Computed values

crystal & system & functional & remark & result \\
\hline
OH-terminated α-cristobalite SiO$_{2}$(101) (single silanols, 4.9 nm⁻²) & ordered monolayer of the silanetriol C11H27NO3Si (O-H* + R-Si(OH)3 → O-Si(OH)2R* + H2O, R = 11-aminoundecyl), 4.9 molecules per nm², 2 per cell & optB88-vdW on rev-vdW-DF2 geometries & this kind of calculation missed its lab check; such changes were mostly too negative; the silanes aren't cross-linked & change in work function on coating (the step in the vacuum level, with no band bending) -0.54 eV \\
bare Cu(111) & ordered monolayer of the thiol C11H25NS (R-SH → RS* + ½ H2, R = 11-aminoundecyl), 4.55 molecules per nm², 1 per cell & rev-vdW-DF2 & this kind of calculation missed its lab check; without the metal adatoms that real thiolates bind; such changes were mostly too negative & change in work function on coating -1.47 eV \\
bare monoclinic WO3(001) & ordered monolayer of the carboxylic acid C5H10O2 (R-COOH → RCOO* + H*, R = butyl, H* on a surface anion), 1.84 molecules per nm², 1 per cell & BEEF-vdW on rev-vdW-DF2 geometries & this kind of calculation missed its lab check; such changes were mostly too negative; protons moved, so the layer isn't quite the equation's product & change in work function on coating (the step in the vacuum level, with no band bending) -1.40 eV \\
clean W(110) & ordered monolayer of the phosphonic acid C6H7O3P (R-PO(OH)2 → RPO3H* + ½ H2, R = phenyl), 4.72 molecules per nm², 2 per cell & r2SCAN+rVV10 on rev-vdW-DF2 geometries & this kind of calculation missed its lab check; such changes were mostly too negative & change in work function on coating -3.26 eV \\
(111) face of Si with one Si–H bond per top-layer atom & ordered monolayer of the alkyne C10H18 (Si-H* + R-C≡CH → Si-CH=CHR*, R = octyl), 3.13 molecules per nm², 2 per cell & r2SCAN+rVV10 on rev-vdW-DF2 geometries & this kind of calculation missed its lab check; such changes were mostly too negative & change in work function on coating (the step in the vacuum level, with no band bending) -0.93 eV \\
hydroxylated α-Al2O3(0001), with 15.3 bridging OH per nm² & ordered monolayer of the aminosilane C22H49NSi (O-H* + R-SiMe2(NMe2) → O-SiMe2R* + HNMe2, R = octadecyl), 3.41 molecules per nm², 2 per cell & BEEF-vdW on rev-vdW-DF2 geometries & this kind of calculation missed its lab check; such changes were mostly too negative & change in work function on coating (the step in the vacuum level, with no band bending) 0.54 eV \\
bare monoclinic HfO2(-111) & ordered monolayer of the thiol C2H6S (R-SH → RS* + H*, R = ethyl, H* on a surface anion), 4.58 molecules per nm², 2 per cell & BEEF-vdW on rev-vdW-DF2 geometries & this kind of calculation missed its lab check; such changes were mostly too negative; protons moved, so the layer isn't quite the equation's product & change in work function on coating (the step in the vacuum level, with no band bending) -0.88 eV \\
clean Ru(0001) & ordered monolayer of the phosphonic acid C11H26NO3P (R-PO(OH)2 → RPO3H* + ½ H2, R = 11-aminoundecyl), 3.97 molecules per nm², 1 per cell & optB88-vdW on rev-vdW-DF2 geometries & this kind of calculation missed its lab check; such changes were mostly too negative; noisy by about 0.05 eV & change in work function on coating -3.43 eV \\
bare Cu2O(111) & ordered monolayer of the carboxylic acid C13H26O2 (R-COOH → RCOO* + H*, R = dodecyl, H* on a surface anion), 3.23 molecules per nm², 1 per cell & r2SCAN+rVV10 on rev-vdW-DF2 geometries & this kind of calculation missed its lab check; such changes were mostly too negative; a non-stoichiometric surface may be more stable; protons moved, so the layer isn't quite the equation's product; includes a rearrangement of the surface & change in work function on coating (the step in the vacuum level, with no band bending) -1.19 eV \\
bare (101) surface of anatase TiO$_{2}$ & ordered monolayer of the thiol C11H24S (R-SH → RS* + H*, R = undecyl, H* on a surface anion), 3.45 molecules per nm², 2 per cell & optB88-vdW on rev-vdW-DF2 geometries & this kind of calculation missed its lab check; such changes were mostly too negative; protons moved, so the layer isn't quite the equation's product & change in work function on coating (the step in the vacuum level, with no band bending) -1.10 eV \\
clean Au(111) & ordered monolayer of the carboxylic acid C19H38O2 (R-COOH → RCOO* + ½ H2, R = octadecyl), 5.49 molecules per nm², 2 per cell & rev-vdW-DF2 & this kind of calculation missed its lab check; such changes were mostly too negative; without the herringbone reconstruction & change in work function on coating -1.03 eV \\
clean Co(0001) & ordered monolayer of the carboxylic acid C13H26O2 (R-COOH → RCOO* + ½ H2, R = dodecyl), 3.81 molecules per nm², 1 per cell & optB88-vdW on rev-vdW-DF2 geometries & this kind of calculation missed its lab check; such changes were mostly too negative; noisy by about 0.05 eV & change in work function on coating -1.37 eV \\
pristine m-ZrO$_{2}$(-111) & ordered monolayer of the amine C4H11N (R-NH2 → RNH2*, R = butyl), 4.51 molecules per nm², 2 per cell & r2SCAN+rVV10 on rev-vdW-DF2 geometries & this kind of calculation missed its lab check; such changes were mostly too negative & change in work function on coating (the step in the vacuum level, with no band bending) -2.51 eV \\
clean Mo(110) & ordered monolayer of the phosphonic acid C18H39O3P (R-PO(OH)2 → RPO3H* + ½ H2, R = octadecyl), 4.77 molecules per nm², 1 per cell & optB88-vdW on rev-vdW-DF2 geometries & this kind of calculation missed its lab check; such changes were mostly too negative; noisy by about 0.05 eV & change in work function on coating -2.71 eV \\
clean Ag(111) & ordered monolayer of the thiol C4H10S (R-SH → RS* + ½ H2, R = butyl), 4.63 molecules per nm², 1 per cell & BEEF-vdW on rev-vdW-DF2 geometries & this kind of calculation missed its lab check; without the metal adatoms that real thiolates bind; such changes were mostly too negative & change in work function on coating -0.32 eV \\